First-principles data

Formula, Space group, Case, Method, E_strained − E_unstrained [meV/atom], σ_uniaxial (tensile > 0) [GPa]
MgScGaO4, R3m, +4.5% uniaxial strain along [0001], DFT-PBE, 11.63, 7.365